Computed values

bare Mo(110), surface Mo atom (bonded to 10 Mo, and to C and Mo of the adsorbate; level with the adsorbate-free surface's top heavy atom) beside the adsorbed product of the step Mo(CO)6 → Mo(CO)5* + CO*, coverage 0.89 per nm²; r2SCAN on r2SCAN+rVV10 geometries (remark: the product may have lower forms); Bader charge of Mo (ground state): 0.19 e; Bader charge of Mo (with the core hole, counting its charge): -0.28 e